crystal & space group & case & theory & mode kinetic energy fraction on O at 1.66 Å from the defect Si atom (higher value of 2 such neighbors) & fractional contribution to the mode's kinetic energy from the smaller contributor of 2 oxygen atoms 1.66 Å from the defect's silicon & fractional contribution of the defect's silicon atom to the kinetic energy of the mode & fraction of the mode's kinetic energy on one O atom 1.64 Å from the defect Si atom & tilt of the defect Si atom's oscillation direction away from the c-axis [°] \\
\hline
hexagonal lanthanum oxide & P-3m1, #164 & Si(La)-Hf(La) complex, charge +2, at a 4-fold site of O, C1 but nearly Cs symmetry, local vibrational mode: the 4th highest of 4 found about its light atoms & r2SCAN & 0.32 & 0.31 & 0.21 & 0.12 & 36 \\